Simulation summary

At the r2SCAN level, Cd4Sn3GeAs8 (#5) shows a mixing energy relative to CdSnAs2 and CdGeAs2 in the I-42d structure of 4.992 meV per atom.